First-principles data

Task: estimate the rev-vdW-DF2//r2SCAN+rVV10 result for BI3-adsorbed α-cristobalite SiO2 (101) surface, 4.9 single silanol groups/nm² (molecular adsorption, coverage 0.61 nm⁻²) (remark: the same calculation in r2SCAN+rVV10 missed its lab check).
Answer: E_ads (negative for stable adsorption) -0.86 eV

Q: What does HSE06 (relaxed in HSE06) give for the O-site F dopant in a-InGaZnO4 (3 K/ps quench) (where the removed O had bonds to Ga (1.88 Å), Zn (2.02 and 2.10 Å) and In (2.29 Å)) (remark: a learned potential made the glass; not checked against measurements; one site in one model; the ion has left its site, so it's more like an interstitial near a neutral vacancy)?
A: The Ec − ε(+1/-1) is -0.72 eV.

Q: What does r2SCAN give for a helium interstitial (He_i) in Mo (Im-3m) (most stable position, He coordination: 4 Mo)?
A: The d_min(He-Mo) is 1.93 Å and the d(He–nearest ideal Mo site) is 1.76 Å.

Q: What does HSE06 on r2SCAN geometries give for a Ga atom (bonded to 4 O at 1.79 to 1.91 Å) in amorphous form of Ga2O3 (defect-free, melt-quenched sample 1) (remark: such values missed their lab check; a learned potential made the glass)?
A: The quadrupole interaction constant C_Q of the ⁷¹Ga nucleus is 21.6 MHz.

Task: estimate the r2SCAN+rVV10 result for the reaction RuO4 → RuO3* + O* at a full inhibitor layer of methanesulfonic acid (bound by MeSO3H → CH3SO3* + ½ H2; 5.7 per nm²) on clean Ru(0001) (lateral cell area: 1.57 nm²) (remark: not checked against measurements; includes a rearrangement of the surface; the inhibitors move aside, over an unknown barrier).
Answer: final-state energy with products adsorbed, relative to reactants at infinite separation -1.81 eV

Q: What does ωB97M-V//r2SCAN+rVV10 give for the etch step (*O)(*Si)(*SiH)SiF + HF(g) + H2O(g) → (*O)(*Si)SiF2 + *SiH2 + H2O(g) (HF breaking the Si-Si dimer bond, with H2O as the proton's relay; O inserted in one of its back bonds) on Si(100) 2×1 with both atoms of every dimer bearing one H (lateral cell area of 1.18 nm²) (remark: not checked against measurements)?
A: The ΔEco-ads of the two molecules prior to reaction (negative means binding) is -0.87 eV, the overall reaction energy, separated reactants to separated products is -1.99 eV, the reaction energy before product desorption, relative to the separated reactants is -2.23 eV and the desorption energy of the volatile product is 0.24 eV.

Task: estimate the r2SCAN+rVV10 result for a freestanding HfO2 membrane with (001) faces and 8 cation layers, derived from the polar oIII polymorph (Pca2_1) ([001] polar axis, 1×2 in-plane supercell, 1 extra O²⁻ on the positive surface and 1 missing from the negative surface per 52 Å²) (remark: not checked against measurements).
Answer: effective coordination number (ECN) in cation layer 1, counting from the positively polarised face 4.8, effective coordination number (ECN) in cation layer 2, counting from the positively polarised face 6.6, effective coordination number (ECN) in cation layer 3, counting from the positively polarised face 6.9, effective coordination number (ECN) in cation layer 4, counting from the positively polarised face 6.8, effective coordination number (ECN) in cation layer 5, counting from the positively polarised face 6.8 and effective coordination number (ECN) in cation layer 6, counting from the positively polarised face 6.8

Task: estimate the r2SCAN result for AlN in the flat-layer P6_3/mmc-type hexagonal structure (planarity imposed), 16.7% of cation sites occupied by Sc (fully relaxed, single Al40Sc8N48 SQS) (remark: not checked against measurements).
Answer: total energy difference with respect to the wurtzite phase 153.3 meV per formula unit